First-principles data

Crystal, Space group, Case, experiment, Theory, Result
monoclinic ScCsS₂, C2/c, -, -, r2SCAN, "⟨d_NN⟩ (Sc site, 4-fold coordination) 2.444 Å"
Ga3P2As, P3m1, +3% biaxial strain in the (0001) plane, -, r2SCAN, volume per atom 22 Å^3/atom
tetragonal Au₂SrTe₂, I4/mmm, -, -, PBEsol, E_form -0.5 eV/atom
MoSi2-type AlAu₂, -, -, "AlAu2 (phase not stated): band gap = 0 eV (metallic, no gap)", r2SCAN+rVV10, computed energy band gap 0.0 eV